Relaxed structures from a DFT study of InCl3 adsorbed on bare monoclinic HfO2(-111)

They can include metastable forms and reference structures, such as a clean host or a free molecule. Learned potentials proposed many of the starting structures, and made any amorphous part.

A slab (Cl3Hf36InO72), relaxed in r2SCAN+rVV10 with the first 36 atoms held:
112
Lattice="11.8704 0 0 -4.9449 11.0328 0 0 0 30" pbc="T T F"
O 7.925 3.174 5
O 2.319 6.852 5
O -3.286 10.529 5
O 10.59 0.415 5.448
O 4.985 4.093 5.448
O -0.62 7.771 5.448
O 4.385 0.5 5.553
O -1.22 4.177 5.553
O 5.045 7.855 5.553
O 8.164 0.628 5.949
Hf 9.442 2.306 5.904
O 2.559 4.306 5.949
Hf 3.837 5.984 5.904
O -3.046 7.983 5.949
Hf -1.768 9.662 5.904
O 1.771 1.988 6.135
O 8.036 5.665 6.135
O 2.431 9.343 6.135
Hf 3.791 2.556 6.16
Hf -1.815 6.234 6.16
Hf 4.451 9.911 6.16
Hf 6.25 0.095 6.445
Hf 0.579 0.316 6.425
Hf 0.645 3.773 6.445
Hf 6.844 3.994 6.425
Hf 6.91 7.45 6.445
Hf 1.239 7.671 6.425
O 5.826 2.099 6.943
O 0.221 5.776 6.943
O 6.486 9.454 6.943
O -0.571 2.208 7.154
O 5.695 5.886 7.154
O 0.089 9.564 7.154
O 8.513 3.061 7.492
O 2.908 6.738 7.492
O -2.697 10.416 7.492
O 3.737 2.886 8.128
O -1.87 6.582 8.13
O 4.397 10.258 8.134
O 6.641 0.182 8.501
O 1.033 3.851 8.493
O 7.299 7.544 8.502
O 0.229 0.265 8.734
O 6.489 3.938 8.732
O 0.888 7.626 8.736
Hf 5.491 2.016 9.033
Hf -0.122 5.706 9.025
Hf 6.143 9.386 9.058
O 4.209 0.429 9.196
O -1.392 4.108 9.181
O 4.874 7.784 9.186
Hf -0.296 2.241 9.267
Hf 5.983 5.923 9.269
Hf 0.379 9.607 9.284
Hf 8.534 3.545 9.488
Hf 2.934 7.221 9.499
Hf -2.672 10.861 9.49
O 9.648 1.678 9.587
O 4.039 5.347 9.56
O -1.561 9.026 9.58
Hf 2.777 3.772 9.72
Hf 8.391 0.069 9.766
Hf -2.85 7.443 9.759
O 1.768 1.824 10.043
O 8.027 5.522 10.029
O 2.42 9.198 10.06
O 7.226 1.918 10.286
O 1.612 5.593 10.265
O -3.982 9.283 10.303
O 4.517 2.886 10.636
O -1.1 6.545 10.637
O 5.156 10.221 10.655
O -0.227 2.762 11.281
O 6 6.395 11.272
O 0.413 10.124 11.287
O 8.845 3.591 11.593
O 3.229 7.217 11.593
O -2.392 10.947 11.64
O 2.424 3.676 11.805
O -3.202 7.362 11.845
O 8.055 0.015 11.88
Hf 1.483 1.74 12.205
Hf 7.603 2.021 12.332
Hf 7.67 5.487 12.342
Hf 2.012 5.668 12.321
Hf 2.066 9.129 12.34
Hf -3.585 9.373 12.414
O 0.177 0.164 12.524
Hf 4.474 3.242 12.604
O 6.493 3.802 12.6
Hf -1.119 6.885 12.597
O 0.896 7.446 12.604
Hf 5.109 10.561 12.694
Hf -1.248 3.495 12.811
O 6.356 8.832 12.807
O 5.701 1.489 12.874
O 0.122 5.104 12.874
Hf 5.07 7.154 12.862
Hf -0.517 10.822 12.908
O -1.596 8.872 13.052
O 9.479 1.711 13.214
O 3.873 5.266 13.213
O 3.259 1.73 13.289
O -2.328 5.337 13.303
O 3.907 8.971 13.289
O 0.328 2.512 13.824
O 6.593 6.285 13.767
O 1.002 9.946 13.78
Cl -3.014 10.408 14.964
In 0.3 1.182 15.376
Cl 5.332 10.723 15.382
Cl 0.661 2.262 17.39

A slab (Cl3Hf36InO72), relaxed in r2SCAN+rVV10 with the first 36 atoms held:
112
Lattice="11.8704 0 0 -4.9449 11.0328 0 0 0 30" pbc="T T F"
O 7.925 3.174 5
O 2.319 6.852 5
O -3.286 10.529 5
O 10.59 0.415 5.448
O 4.985 4.093 5.448
O -0.62 7.771 5.448
O 4.385 0.5 5.553
O -1.22 4.177 5.553
O 5.045 7.855 5.553
O 8.164 0.628 5.949
Hf 9.442 2.306 5.904
O 2.559 4.306 5.949
Hf 3.837 5.984 5.904
O -3.046 7.983 5.949
Hf -1.768 9.662 5.904
O 1.771 1.988 6.135
O 8.036 5.665 6.135
O 2.431 9.343 6.135
Hf 3.791 2.556 6.16
Hf -1.815 6.234 6.16
Hf 4.451 9.911 6.16
Hf 6.25 0.095 6.445
Hf 0.579 0.316 6.425
Hf 0.645 3.773 6.445
Hf 6.844 3.994 6.425
Hf 6.91 7.45 6.445
Hf 1.239 7.671 6.425
O 5.826 2.099 6.943
O 0.221 5.776 6.943
O 6.486 9.454 6.943
O -0.571 2.208 7.154
O 5.695 5.886 7.154
O 0.089 9.564 7.154
O 8.513 3.061 7.492
O 2.908 6.738 7.492
O -2.697 10.416 7.492
O 3.731 2.898 8.137
O -1.872 6.556 8.126
O 4.394 10.239 8.133
O 6.633 0.178 8.502
O 1.033 3.85 8.5
O 7.295 7.538 8.494
O 0.228 0.259 8.729
O 6.492 3.937 8.738
O 0.887 7.617 8.731
Hf -0.103 5.695 9.04
Hf 6.138 9.374 9.036
Hf 5.47 2.035 9.052
O 4.217 0.424 9.207
O -1.381 4.102 9.238
O 4.87 7.786 9.204
Hf -0.299 2.237 9.257
Hf 5.988 5.919 9.272
Hf 0.377 9.592 9.275
O 9.63 1.661 9.535
Hf 8.536 3.526 9.5
Hf 2.926 7.202 9.509
Hf -2.664 10.872 9.474
O 4.054 5.354 9.579
O -1.577 9.032 9.55
Hf 8.367 0.072 9.743
Hf -2.838 7.428 9.734
Hf 2.789 3.777 9.773
O 1.756 1.835 10.031
O 8.043 5.503 10.041
O 2.42 9.189 10.045
O 7.221 1.914 10.29
O 1.631 5.591 10.279
O -3.986 9.275 10.283
O -1.089 6.613 10.605
O 4.499 2.876 10.663
O 5.179 10.248 10.65
O -0.318 2.57 11.302
O 6.052 6.447 11.258
O 0.377 10.011 11.301
O 8.851 3.534 11.627
O 3.17 7.255 11.638
O -2.384 10.953 11.607
O -3.165 7.348 11.833
O 3.072 11.021 11.836
O 2.414 3.654 11.873
Hf 1.423 1.699 12.174
Hf 7.589 1.981 12.342
Hf 7.681 5.461 12.345
Hf 2.077 9.098 12.336
Hf -3.602 9.354 12.335
Hf 1.997 5.672 12.418
O 0.002 5.074 12.527
O 6.497 3.777 12.574
Hf -1.144 6.859 12.583
Hf 5.121 10.572 12.625
O 0.223 0.114 12.66
Hf 4.492 3.254 12.704
O 0.85 7.433 12.676
O 5.644 1.448 12.81
Hf -1.213 3.46 12.845
Hf 5.09 7.146 12.848
O 6.373 8.837 12.843
Hf -0.509 10.768 12.908
O 4.001 5.29 13.019
O 9.472 1.581 13.24
O -1.746 8.967 13.217
O -2.333 5.326 13.335
O 3.939 9.029 13.308
O 3.101 1.669 13.447
O 0.448 2.645 13.784
O 6.608 6.277 13.755
O 1.005 9.927 13.781
Cl 1.697 5.314 15.048
In 2.103 2.823 15.126
Cl 4.559 3.346 15.362
Cl 1.508 1.526 16.953

A slab (Cl3Hf36InO72), relaxed in r2SCAN+rVV10 with the first 36 atoms held:
112
Lattice="11.8704 0 0 -4.9449 11.0328 0 0 0 30" pbc="T T F"
O 7.925 3.174 5
O 2.319 6.852 5
O -3.286 10.529 5
O 10.59 0.415 5.448
O 4.985 4.093 5.448
O -0.62 7.771 5.448
O 4.385 0.5 5.553
O -1.22 4.177 5.553
O 5.045 7.855 5.553
O 8.164 0.628 5.949
Hf 9.442 2.306 5.904
O 2.559 4.306 5.949
Hf 3.837 5.984 5.904
O -3.046 7.983 5.949
Hf -1.768 9.662 5.904
O 1.771 1.988 6.135
O 8.036 5.665 6.135
O 2.431 9.343 6.135
Hf 3.791 2.556 6.16
Hf -1.815 6.234 6.16
Hf 4.451 9.911 6.16
Hf 6.25 0.095 6.445
Hf 0.579 0.316 6.425
Hf 0.645 3.773 6.445
Hf 6.844 3.994 6.425
Hf 6.91 7.45 6.445
Hf 1.239 7.671 6.425
O 5.826 2.099 6.943
O 0.221 5.776 6.943
O 6.486 9.454 6.943
O -0.571 2.208 7.154
O 5.695 5.886 7.154
O 0.089 9.564 7.154
O 8.513 3.061 7.492
O 2.908 6.738 7.492
O -2.697 10.416 7.492
O 3.732 2.89 8.125
O -1.876 6.576 8.13
O 4.401 10.248 8.127
O 6.635 0.176 8.498
O 1.025 3.853 8.493
O 7.304 7.545 8.504
O 0.225 0.257 8.73
O 6.495 3.941 8.733
O 0.885 7.623 8.726
Hf 5.478 2.023 9.029
Hf -0.117 5.706 9.031
Hf 6.157 9.374 9.044
O 4.221 0.423 9.215
O -1.391 4.102 9.212
O 4.875 7.779 9.181
Hf -0.301 2.233 9.259
Hf 5.99 5.926 9.27
Hf 0.376 9.594 9.288
Hf 8.534 3.533 9.496
Hf 2.93 7.204 9.504
Hf -2.667 10.868 9.494
O 9.636 1.658 9.571
O 4.056 5.351 9.573
O -1.565 9.037 9.575
Hf 8.366 0.064 9.732
Hf 2.763 3.797 9.723
Hf -2.848 7.452 9.769
O 1.76 1.832 10.023
O 8.041 5.507 10.05
O 2.424 9.18 10.044
O 7.209 1.914 10.287
O 1.622 5.61 10.268
O -3.962 9.302 10.31
O 4.503 2.891 10.619
O -1.099 6.589 10.609
O 5.125 10.183 10.626
O -0.263 2.677 11.283
O 6.052 6.465 11.258
O 0.416 10.023 11.321
O 8.842 3.528 11.615
O 3.212 7.231 11.634
O 2.634 0.006 11.683
O 2.41 3.68 11.789
O 3.074 11.022 11.829
O -3.192 7.369 11.859
Hf 1.436 1.735 12.172
O 0.156 0.166 12.308
Hf 7.571 1.973 12.336
Hf 7.69 5.482 12.345
Hf 2.111 9.075 12.323
Hf 2.02 5.653 12.421
Hf -3.556 9.412 12.447
Hf 4.496 3.287 12.572
O 6.512 3.783 12.604
O 0.047 5.051 12.624
Hf -1.116 6.848 12.574
Hf 5.127 10.589 12.582
O 0.901 7.406 12.672
O 5.611 1.463 12.846
Hf -1.25 3.468 12.818
Hf 5.115 7.177 12.852
O 6.403 8.884 12.888
O -1.556 8.843 13.033
Hf -0.477 10.694 12.968
O 4.038 5.264 13.057
O 9.458 1.589 13.224
O -2.332 5.312 13.321
O 3.96 9.021 13.293
O 3.141 2.034 13.57
O 0.327 2.522 13.805
O 6.619 6.29 13.763
O 1.075 9.903 13.802
Cl -3.03 10.618 14.739
Cl 1.878 5.103 15.078
In 1.86 2.589 15.172
Cl 2.199 2.135 17.395
